formula & case & theory & mean Bader charge on Mg atoms [e] & mean Bader charge on Zr atoms [e] & mean Bader charge on Mo atoms [e] & mean Bader charge on O atoms [e] \\
\hline
Mg-Mo co-doped m-ZrO$_2$ (P21/c), 6.25 cat% Mg and 6.25 cat% Mo & stress-free, one quasi-random Zr28Mg2Mo2O64 cell & r2SCAN+rVV10 & 1.77 & 2.68 & 2.86 & -1.32 \\